DFT results

stannite Ag2CdSe4Sn, P substitutional on Se, 1 in 20; PBEsol (remark: doubtful: the moment doesn't fit the electron count, so bands are partly filled on this k-mesh); net spin moment of the cell: 0.568 μB; largest spin moment on one atom: 0.111 μB
Se8V3W, two-dimensional structure; PBEsol+DMFT; largest lasting moment of a d shell in the paramagnet: 0.613 μB; largest instantaneous moment of a d shell: 1.881 μB
Mg5Pt6Al (space group Immm); OFR2; density of states within about 0.4 eV of the Fermi level: 0.222 states/eV per atom
Cd2Zn3S5 (space group Cm), (010) surface, 5.8 Å film; HSE06; ionization potential: 6.58 eV
tetragonal RuSi3Th (space group I4mm), neutral interstitial H, 25-atom cell, from the pure elements; HSE06 (remark: doubtful: it includes the strain energy of another functional's geometry); formation energy: 0.56 eV
Ga2PAs (space group R3), Hg substituting for Ga (site 3 of 4), 6.25% Hg; AM05; calculated gap between filled and empty levels: 0.000 eV
AuAsTe (space group C2/m); PET-MAD-S 1.6 (machine-learned potential); lowest optical phonon at the zone centre (negative if imaginary): -74.86 cm⁻¹
hexagonal Cu2PdSn2 (space group P-6m2), Pt substitutional on Pd, 1 in 6; r2SCAN; substitution energy: -0.02 eV